Calculated properties

formula & symmetry & system & theory & remark & net magnetic moment μ [μB per atom] \\
\hline
FePt$_{2}$Ga & I4/mmm, No. 139 & uniaxial strain ε = +1% along [001] & OFR2 & - & 0.84 \\
NiPt$_{4}$Ag$_{3}$ & P3m1, No. 156 & - & r²SCAN & doubtful & 0.22 \\